Simulation summary

Crystal & Space group & System & Method & Remark & Result \\
\hline
LiAg$_{3}$Ru$_{2}$O$_{6}$(010) slab & C2/m & d$_{slab}$ = 13.3 Å & r²SCAN+rVV10 & - & density of states within about 0.2 eV of the Fermi energy 0.286 states/eV per atom; spin polarization near the Fermi level -56.80 %; maximum atom-resolved spin moment 1.250 Bohr magnetons \\
Hf$_{2}$NbWC$_{4}$ & P-1 & - & PBEsol & - & density of states within about 0.4 eV of the Fermi energy 0.311 states/eV per atom \\
PtPd$_{2}$Au & R-3m & - & optB88-vdW & - & density of states within about 0.2 eV of the Fermi energy 1.499 states/eV per atom; average v$_{F}$ 3.034 10⁵ m/s \\
HfCoNiGa(110) slab & F-43m & d$_{slab}$ = 6.3 Å & r²SCAN+rVV10 & doubtful: it includes the strain energy of another functional's geometry & surface energy 2.32 J m-2 \\